Computed values

AM05 predicts that substitutional chromium on the niobium site in monoclinic NbAs2 (space group C2/m) (6.25% Cr-doped) (remark: doubtful: the moment doesn't fit the electron count, so bands are partly filled on this k-mesh) has a net spin moment of the cell of 0.862 μB and a largest spin moment on one atom of 1.128 μB. r²SCAN predicts that a neutral rubidium vacancy defect (site 3 of 3) in rhombohedral Rb3BiF6 (space group R3) (30 atoms per supercell) has a net spin moment of the cell of 1 μB and a largest spin moment on one atom of 0.182 μB. TASK predicts that a neutral manganese vacancy defect in orthorhombic UMnO4 (space group Imma) (24 atoms per supercell) has a net spin moment of the cell of 13 μB and a largest spin moment on one atom of 4.128 μB. HSE06 predicts that a neutral iron vacancy defect (site 1 of 5) in M-type hexaferrite SrFe12O19 (64 atoms per supercell) (remark: doubtful: the run may have ended in a false, metastable or unconverged electronic or spin state) has a net spin moment of the cell of 100 μB and a largest spin moment on one atom of 4.207 μB. r2SCAN+rVV10 gives a neutral palladium vacancy defect (site 2 of 5) in tetragonal CrPd14Ga (space group P4/mmm) (32 atoms per supercell) (remark: doubtful) a net spin moment of the cell of 4.891 μB. rVV10 predicts that Fe substituting for Mo (next to 6 S) in WMo3S6Te2 (space group P-6m2) (1 in 9) has a net spin moment of the cell of 2.083 μB and a largest spin moment on one atom of 1.315 μB. GGA-PBEsol predicts that substitutional iron on the nickel site in tetragonal CoNiCuAl3 (space group P4mm) (1 in every 4 substituted) (remark: doubtful: two programs disagree under PBEsol) has a net spin moment of the cell of 0.368 μB and a largest spin moment on one atom of 0.623 μB. r²SCAN predicts that substitutional platinum on the lithium site in monoclinic Li2Ba2ZrS5 (space group C2/m) (1 in every 6 substituted) has a net spin moment of the cell of 1 μB and a largest spin moment on one atom of 0.400 μB. r²SCAN gives a neutral Mg vacancy in Mg2ZrO4 (space group C2/m) (42-atom cell) a net spin moment of the cell of 2 μB and a largest spin moment on one atom of 0.544 μB. r²SCAN predicts that substitutional cobalt on the cadmium site in tetragonal CdIn2O4 (space group I41/amd) (1 in every 4 substituted) has a net spin moment of the cell of 3.001 μB and a largest spin moment on one atom of 2.599 μB. GGA-PBEsol predicts that S substituting for O in Ba2RuFeO6 (space group Fm-3m) (1 in 24) (remark: not the ground state; doubtful: the cells may be in different spin or electronic states, so their differences needn't come from the stated change) has a net spin moment of the cell of 22.69 μB. LDA gives In substituting for Ti in Ruddlesden–Popper Sr3Ti2O7 (space group I4/mmm) (1 in 8) (remark: doubtful: the moment doesn't fit the electron count, so bands are partly filled on this k-mesh) a net spin moment of the cell of 0.733 μB and a largest spin moment on one atom of 0.063 μB. r²SCAN gives substitutional niobium on the germanium site in alpha-GeTe (1 in every 27 substituted) a net spin moment of the cell of 3 μB and a largest spin moment on one atom of 2.069 μB. GGA-PBEsol gives substitutional lead on the indium site (site 2 of 2) in rhombohedral Zn3In2Se6 (space group R3) (1 in every 6 substituted) (remark: doubtful) a net spin moment of the cell of 0.250 μB and a largest spin moment on one atom of 0.033 μB. LDA predicts that substitutional sulfur on the oxygen site (site 3 of 4) in triclinic Rb4CuSi2O7 (space group P-1) (1 in every 14 substituted) has a net spin moment of the cell of 0.000 μB and a largest spin moment on one atom of 0.000 μB. r²SCAN predicts that a neutral O vacancy in CaGd2O4 (space group Fd-3m) (28-atom cell) has a net spin moment of the cell of 56 μB and a largest spin moment on one atom of 6.919 μB. TM predicts that a neutral carbon vacancy in hexagonal C (space group P6/mmm) (72 atoms per supercell) (remark: doubtful: the moment doesn't fit the electron count, so bands are partly filled on this k-mesh) has a net spin moment of the cell of 1.666 μB and a largest spin moment on one atom of 0.259 μB. HSE06 predicts that a neutral gold vacancy defect in orthorhombic K3AuSn4 (space group Pmmn) (32 atoms per supercell) (remark: doubtful) has a net spin moment of the cell of 0.000 μB and a largest spin moment on one atom of 0.000 μB. GGA-PBEsol gives O substituting for F in LiF (space group I4/mmm) (under -1.6% of biaxial strain in the (001) plane, 6.25% O) a net spin moment of the cell of 0.998 μB and a largest spin moment on one atom of 0.679 μB. r2SCAN+rVV10 predicts that Cd substituting for In in InAsS4 (space group I-4) (1 in 5) (remark: doubtful: the moment doesn't fit the electron count, so bands are partly filled on this k-mesh) has a net spin moment of the cell of 0.703 μB and a largest spin moment on one atom of 0.061 μB. r²SCAN gives substitutional sodium on the strontium site in monoclinic Sr2VPO7 (space group Cm) (1 in every 6 substituted) a net spin moment of the cell of 1 μB and a largest spin moment on one atom of 0.158 μB. PBEsol+SOC predicts that substitutional rhenium on the zinc site in rhombohedral InGaZnO4 (space group R3m) (1 in every 4 substituted) (remark: doubtful) has a net spin moment of the cell of 0.070 μB and a largest spin moment on one atom of 0.037 μB. WC gives a neutral cadmium vacancy defect in orthorhombic MgCd2Se3 (space group Imm2) (30 atoms per supercell) (remark: doubtful: the moment doesn't fit the electron count, so bands are partly filled on this k-mesh) a net spin moment of the cell of 0.759 μB and a largest spin moment on one atom of 0.338 μB. r2SCAN+D3(BJ) predicts that substitutional arsenic on the selenium site (next to 1 Cd and 3 Zn) in monoclinic ordered Cd0.6Zn0.4S0.4Se0.6 (space group Cm) (1 in every 9 substituted) (remark: doubtful: the moment doesn't fit the electron count, so bands are partly filled on this k-mesh) has a net spin moment of the cell of 0.547 μB and a largest spin moment on one atom of 0.112 μB.